First-principles data

| Crystal | Space group | Method | Result |
|---|---|---|---|
| In3PSb2 | Imm2 | PBEsol | longest distance from Sb to its first shell of neighbours 2.824 Å |
| tetragonal Co2Fe3Ni | P4/mmm, tetragonal | MEAM (force field) | elastic constant C44 140.0 GPa; Poisson's ratio (Hill average) 0.353 |